crystal; space group; system; experiment; functional; formation enthalpy [eV atom⁻¹]
Li2Hg2GeTe5; C2; -; -; HSE06; -0.48
orthorhombic Ti₂O₃(OH)₂·2H₂O; #31; -; -; r²SCAN; -1.92
Y2O2(CN2); P-3m1; -; -; r2SCAN+D4; -2.44
MgAl2Ge3; I41/amd; -; -; r²SCAN; 0.19
orthorhombic BaF₂; -; -; BaF2 (Fm-3m): formation enthalpy = -1207.1 kJ/mol (298 K); r²SCAN; -4.16
BaGa2SnSe6; P1; no spin; -; r²SCAN; -0.99
tetragonal GaF; #129; -; -; r²SCAN; -1.63
Ca3LaPd4; Im-3m; -; -; r²SCAN; -0.71
SrHfO3; P4/mbm; -; SrHfO3 (Pnma): formation enthalpy = -426.26 kcal/mol (298 K); r²SCAN; -3.64
triclinic CoRu₂Al₃Ge₂; #2; -; -; r²SCAN; -0.43
HfS2; I4/m; -; -; r²SCAN; -1.75
LuCu2Si2; I4/mmm; -; -; r2SCAN+rVV10; -0.59
cubic LiAgAl₂; #225; -; -; r²SCAN; -0.10
rhombohedral In₃AsSe₃; #160; -; -; HSE06+D3; -0.51
CaB2O4; Pbcn; -; formation enthalpy = -2030.9 kJ/mol (single crystal, 298 K); r²SCAN; -2.91
cubic NaLiBi₂; #225; -; -; r2SCAN+rVV10; -0.33